T′-praseodymium cuprate in No. 139, +2.4% isotropic strain within the (001) plane by DFT (PBE) -> strain perpendicular to the (001) plane -1.187 %
TiNbCuAl5 in No. 123, +2% isotropic strain within the (001) plane by r2SCAN meta-GGA -> strain perpendicular to the (001) plane -1.196 %
Fe3Co2Pt in No. 123, -1.5% isotropic strain within the (001) plane by DFT (PBEsol) -> strain perpendicular to the (001) plane 2.335 %
ordered Mg0.5Zn0.5O in No. 115, -2% isotropic strain within the (001) plane by DFT-LDA -> strain perpendicular to the (001) plane 3.152 %
In2GaAs3 in I-4m2, -1.2% biaxial strain in the (001) plane by DFT (PBEsol) -> strain perpendicular to the (001) plane 1.239 %
tetragonal zircon bismuth vanadium tetraoxide, -2.4% isotropic strain within the (001) plane by DFT (PBE) -> strain perpendicular to the (001) plane 1.686 %
HfNi2Si2 in No. 139, -1.2% isotropic strain within the (001) plane by DFT (PBE) -> strain perpendicular to the (001) plane 1.277 %
ordered Ta2.5Nb0.5Sb in No. 115, -1% isotropic strain within the (001) plane by r2SCAN meta-GGA -> strain perpendicular to the (001) plane 0.584 %
Ba2ZrTiO6 in P4mm, +1% biaxial strain in the (001) plane by DFT (PBE) -> strain perpendicular to the (001) plane -0.802 %
K2Zn6O7 in No. 136, -0.8% isotropic strain within the (001) plane by r2SCAN meta-GGA -> strain perpendicular to the (001) plane 0.885 %
Sr3Zr3In2N2 in No. 115, +2.4% isotropic strain within the (001) plane by DFT (PBEsol) -> strain perpendicular to the (001) plane -1.269 %
Ag2ZnGeS4 in No. 82, +0.75% isotropic strain within the (001) plane by DFT-LDA -> strain perpendicular to the (001) plane -1.127 %
D022 titanium trialuminide, +1.5% isotropic strain within the (001) plane by DFT (PBEsol) -> strain perpendicular to the (001) plane -0.631 %
V2Al in No. 136, -1.2% isotropic strain within the (001) plane by DFT (PBE) -> strain perpendicular to the (001) plane 0.962 %
In2GaAlN4 in I-4, -1.5% biaxial strain in the (001) plane by DFT (PBEsol) -> strain perpendicular to the (001) plane 1.847 %
CoNi2Al3 in No. 123, -1% isotropic strain within the (001) plane by DFT (PBEsol) -> strain perpendicular to the (001) plane 1.571 %
Ti2RuAl3 in No. 119, +2.4% isotropic strain within the (001) plane by DFT (PBEsol) -> strain perpendicular to the (001) plane -2.624 %
Zn4ZrP2As2 in No. 123, +2% isotropic strain within the (001) plane by DFT (PBEsol) -> strain perpendicular to the (001) plane -1.197 %
Cs2PbCdCl6 in P4/mmm, +1% biaxial strain in the (001) plane by DFT (PBEsol) -> strain perpendicular to the (001) plane -0.402 %
ZrO2 in P42/nmc, -3.6% biaxial strain in the (001) plane by DFT (PBE) -> strain perpendicular to the (001) plane 1.946 %
ordered HfSn0.5Si0.5O4 in No. 119, -3% isotropic strain within the (001) plane by DFT (PBE) -> strain perpendicular to the (001) plane 2.147 %
AgCuGa2Se4 in I-4, +2% biaxial strain in the (001) plane by DFT (PBE) -> strain perpendicular to the (001) plane -2.530 %
LiScCoH5 in P4/nmm, -1.5% biaxial strain in the (001) plane by DFT (PBE) -> strain perpendicular to the (001) plane 0.660 %
ScInAlN3 in I4mm, +1% biaxial strain in the (001) plane by DFT (PBEsol) -> strain perpendicular to the (001) plane -0.809 %